Sn2PtS6 in P-3m1; revTPSS; computed energy band gap 0.91 eV
RbNa2Tl3I6 in C2/m; HSE06; computed energy band gap 3.58 eV
Ge2Si2C in Imm2; WC; computed energy band gap 0.00 eV
Sn2S3Se in P-1; mBJ; computed energy band gap 1.56 eV